{"formula": "O vacancy near the interface of monoclinic-phase ZrO2(001) on an amorphous SiO2 layer", "case": "4.6 Å from interface 2 in a-SiO2, coordinated by 2 Si", "xc": "TASK", "remark": "one site in one model; a metastable level in HSE06; not converged with the cell's size; the same calculation in HSE06 missed its lab check", "Fermi level above the monoclinic ZrO2 VBM at which charge states +2 and +1 have equal formation energy [eV]": 2.67}